First-principles data

transition-state theory on r²SCAN+rVV10 gives one NH3 molecule in amorphous SiO2 (at one cell's bottleneck, in a ring of 11 Si and 11 O atoms, centred 2.2 Å from the nearest atom of the undisturbed glass, closest contact H to O 2.10 Å) (remark: not checked against measurements; a learned potential made the glass; a lower path may be missing; uncertain by an order of magnitude or more; a real film may be far more permeable) a log10 of the permeability in mol/(m s Pa) (that cell's, dilute gas, 200 °C) of -20.7, a log10 of the permeability in mol/(m s Pa) (that cell's, dilute gas, 400 °C) of -18.9 and a log10 of the permeability in mol/(m s Pa) (that cell's, dilute gas, 900 °C) of -17.0.

DFT-HSE06 gives Si on Al's site near the interface of amorphous Al2O3 on amorphous SiO2 (1.0 Å into the amorphous Al2O3 from interface 2, at a site bonded to 4 O) (remark: one site in one model; this method missed its lab check) an isotropic Si-29 hyperfine coupling of the atom with the most spin (charge state 0) of -398.0 MHz.

TASK gives an N vacancy near the interface of SiO2 on Si3N4 (model 2) (d = 2.2 Å from interface 2 into a-Si₃N₄, local coordination 3 × Si) (remark: one site in one model; a metastable level in HSE06; the glass itself may hold the carrier; the same calculation in HSE06 missed its lab check) a transition level above valence band of amorphous Si3N4 (-1/-2) of 4.38 eV.

DFT-HSE06 gives an O atom (bonded to 2 Si at 1.71 to 1.72 Å and 1 Hf at 2.32 Å; 6.2 Å from the defect's centre; 1.4 Å into the amorphous SiO2 from the interface) at interstitial H (charge +1; 1.3 Å into the amorphous HfO2 from the interface) in a stack of a-HfO₂-coated a-SiO₂ (remark: one small model of the interface; includes a wider rearrangement of the stack) an intrinsic-atomic-orbital (IAO) charge of O (ground state) of -0.87 e.

DFT-r2SCAN predicts that an O atom (bonded to 1 In, 1 Ga and 2 Zn; 3.04 Å from the defect) at an O vacancy with one H 3.9 Å away (charge -1; as H on metal; the missing O was bonded to 1 Ga and 3 Zn; the metals nearest to the vacant site are Ga at 1.6 Å, Zn at 1.6 Å, Ga at 2.0 Å, Ga at 3.2 Å and Ga at 3.3 Å) in amorphous In-Ga-Zn oxide (In:Ga:Zn = 1:3:2) (remark: not checked against measurements; a learned potential made the glass; it may ionize in a larger cell; metals trap two of the electrons, and in HSE06 such forms are almost never as stable as charge +1; without the cell's charged background, about 0.2 eV higher per unit of positive charge; with the core hole its sign may differ) has an initial-state O 1s binding-energy shift (relative to its element's mean in the defect-free film) of -0.14 eV and an initial-state O 1s binding-energy shift (relative to the same atom without the defect) of 0.04 eV.

TASK on r²SCAN geometries predicts that bulk ZnTe (F-43m) in which Li substitutes for 6.25% of the Zn (N_Li = 1.1×10²¹ cm⁻³) (ordered doping with neutral centers, lattice parameters constrained to undoped r2SCAN+rVV10 values, excluding spin-orbit coupling) (remark: not checked against measurements) has a shift of the valence band edge on doping (aligned at the host's cores) of 0.075 eV, a spectral weight kept by the valence band edge of 98 %, a share of the valence band edge on Li of 0.4 %, a shift of the conduction band edge on doping (aligned at the host's cores) of 0.174 eV, a spectral weight kept by the conduction band edge of 91 % and a share of the conduction band edge on Li of 0.2 %.

LC-ωPBE-D3(BJ)/SMD//B3LYP-D4 predicts that the aqueous cleavage of the Si-O bond of Si(C₂H₅)(CH₃)₂-OSiH₃ (a cluster model of a silylated oxide or low-k film) by water (helped by H₃PO₄) (adduct-free direct pathway, 1 M etchant, 3 added explicit waters) (remark: this method missed its lab check; the change with temperature is unreliable) has a log10 of the Eyring rate per bond in s⁻¹ (80 °C, 1 mol/L of etchant) of -3.6 and a log10 of the Eyring rate per bond in s⁻¹ (160 °C, 1 mol/L of etchant) of -2.4.

r²SCAN ΔSCF on r²SCAN+rVV10 geometries gives a surface Ta atom (bonded to 5 N, and to F of the adsorbate; 0.5 Å below the adsorbate-free surface's top heavy atom; one of 2 alike) beside reacted CF2 (split into C (on N and Ta) and 2 × F (on Ta)) on clean, distorted cubic TaN(100) surface (adsorbate coverage of 0.65 per nm²) (remark: its lab check passed, but had no case like this; the thin slab distorts; the surface is metastable, as it has a lower form; the slab is probably too thin, so it may be 0.4 eV off; other products may be lower) a core-level Ta 4f7/2 binding-energy shift (relative to the substrate's own line) of 0.33 eV, an initial-state part of the Ta 4f7/2 shift (relative to the substrate's own line) of 0.22 eV and a final-state (screening) part of the Ta 4f7/2 shift (relative to the substrate's own line) of 0.11 eV.

r²SCAN on r²SCAN+rVV10 geometries gives an unsupported (01-12) slab of corundum-type α-Al₂O₃ (space group R-3c) containing 8 cation layers (indexed to lattice parameters 4.8, 4.8 and 13.0 Å, both faces N-substituted, each with 1 × (2 N for 3 O) per 24 Å² cell) (remark: not checked against measurements) a surface energy (mean of both faces, relative to the crystal and free NH3 and H2O at 0 K) of 6.29 J/m2, an energy relative to the bulk α (corundum, R-3c) phase and free NH3 and H2O at 0 K of 1192.6 meV per cation, an energy change from the bare film (per 3 O replaced by 2 N, taking up NH3 and giving off H2O, negative if favorable) of 6.577 eV and a magnitude of the difference between its faces' vacuum levels of 0.00 eV.

rev-vdW-DF2 gives solid Ga(hfac)(Me)2 (hypothetical molecular crystal built by substitution in the In analogue's structure, I41/a, 8 f.u. in the primitive cell, crystallographic disorder replaced by an ordered arrangement) (remark: this method missed its lab check on differences between like compounds; probably too high, as the crystal has no thermal expansion or disorder) a sublimation entropy at 298 K and 1 bar of 221 J/(mol K).

ωB97M-V/SMD//B3LYP-D4 gives the combined attack of HF and H₃O⁺ on a SiF₃-N(CH₃)SiH₃ cluster representing SiCN with Si–N bond rupture in aqueous medium (associative route in 1 M pre-associated etchant with 3 extra explicit solvent waters) (remark: this method missed its lab check; rough, as its top isn't a saddle; ωB97M-V's Si-N barriers are far below those from measured etch rates) a Gibbs energy barrier at 25 °C (largest rise from the reactants or any minimum reached first, even off the path) of 51.6 kJ/mol and a log10 of the Eyring rate per bond in s⁻¹ (25 °C, 1 mol/L of preassociated etchant) of 3.8.

RPBE on rescaled rev-vdW-DF2 geometries predicts that S penetration into C49-TiSi₂ through its Si-terminated (021) surface (axes a < c < b, 1.2 S atoms/nm², from its most stable site up to 2.37 Å deep to that 2.37 to 4.73 Å deep) (remark: not checked against measurements; the real surface would probably be partly covered by its own adatoms; a host atom moved far off its site; metastable, as a structure with a displaced host atom lies over 1 eV lower) has an overall barrier (without zero-point energy) of 2.76 eV.